{"formula": "Zn6CdMgO8", "sg": "Pm, monoclinic", "case": "N substituting for O (site 5 of 8), 1 in 16", "xc": "r²SCAN", "cell length a [Å]": 5.678, "b [Å]": 3.263, "c-axis length [Å]": 10.62, "avg. dopant–NN distance (4 neighbors) [Å]": 1.984, "relative change in volume per atom [%]": -0.035}
{"formula": "Rb2Te5", "sg": "C2/m, monoclinic", "case": "(001) facet, 5.1 Å film", "xc": "HSE12", "IP [eV]": 3.99}